Computed values

Calculations on CaCu2In (R-3m) with r2SCAN yield a density of 5.574 g/cm³, a mean distance to the nearest neighbour of 2.663 Å, a lattice constant a of 4.444 Å, a lattice constant c of 14.74 Å and a mean distance from the In site to its 6 nearest neighbours of 2.597 Å.